{"formula": "GaN", "case": "magnesium incorporated on the gallium sublattice (MgGa), charge 0, spin 1/2, about C1 symmetry, nucleus: Ga with 4 N at 1.91 to 1.96 Å, 1.91 Å from the atom with the most spin, mean of 2 alike, the higher in isotropic coupling's size of 2 such", "xc": "PBEsol on HSE06 geometries", "remark": "may not be the lowest state of this charge; the cell is far too small for this state; not a gapped ground state in this method; the isotropic part lacks core polarization", "isotropic ⁶⁹Ga hyperfine coupling a [MHz]": -16.5, "axial ⁶⁹Ga hyperfine coupling b (A∥ = a + 2b) [MHz]": 0.94}
{"formula": "GaP", "case": "gallium–phosphorus divacancy (VGa–VP), charge -3, spin 1/2, about Cs symmetry, nucleus: Ga with 4 P at 2.35 to 2.37 Å, 3.95 Å from the atom with the most spin, mean of 2 alike", "xc": "DD-PBE0 on HSE06 geometries", "remark": "the isotropic part lacks core polarization", "isotropic ⁶⁹Ga hyperfine coupling a [MHz]": 153, "axial ⁶⁹Ga hyperfine coupling b (A∥ = a + 2b) [MHz]": 5.35}
{"formula": "zinc-blende GaAs", "sg": "F-43m", "case": "N on As's site next to a vacancy of Ga, charge -1, spin 1, about Cs symmetry, nucleus: Ga with 4 As at 2.46 to 2.49 Å, 4.5 Å from the atom with the most spin, mean of 2 alike", "xc": "PBEsol on HSE06 geometries", "remark": "the isotropic part lacks core polarization", "isotropic ⁶⁹Ga hyperfine coupling a [MHz]": 15.0, "axial ⁶⁹Ga hyperfine coupling b (A∥ = a + 2b) [MHz]": 3.94}
{"formula": "β-Ga2O3", "sg": "C2/m, #12", "case": "aluminum–oxygen defect pair (Al_Ga–O_i), charge +1, spin 1/2, on the Ga site with 6 O at a mean 2.00 Å, about C1 symmetry, nucleus: Ga with 6 O at 1.91 to 2.09 Å, 2.91 Å from the atom with the most spin", "xc": "hybrid DFT (HSE06)", "remark": "the isotropic part lacks core polarization", "isotropic ⁶⁹Ga hyperfine coupling a [MHz]": -19.8, "axial ⁶⁹Ga hyperfine coupling b (A∥ = a + 2b) [MHz]": -0.12}
{"formula": "monoclinic InGaZnO4", "sg": "P2/m, #10", "case": "tin–fluorine defect pair (Sn_Ga–F_i), Ga and Zn ordered in rows, charge +1, spin 1/2, about Cs symmetry, nucleus: Ga with 5 O at 1.90 to 2.01 Å, 2.01 Å from the atom with the most spin", "xc": "DD-PBE0 on HSE06 geometries", "remark": "the isotropic part lacks core polarization", "isotropic ⁶⁹Ga hyperfine coupling a [MHz]": -119, "axial ⁶⁹Ga hyperfine coupling b (A∥ = a + 2b) [MHz]": -2.87}
{"formula": "α-quartz SiO2", "sg": "P3221", "case": "Ga on Si's site next to N on O's site, charge -1, spin 1/2, about C1 symmetry, nucleus: Ga with 3 O at 1.81 Å and 1 N at 1.87 Å, part of the defect, 1.87 Å from the atom with the most spin", "xc": "PBEsol on HSE06 geometries", "remark": "the isotropic part lacks core polarization", "isotropic ⁶⁹Ga hyperfine coupling a [MHz]": -126, "axial ⁶⁹Ga hyperfine coupling b (A∥ = a + 2b) [MHz]": 3.91}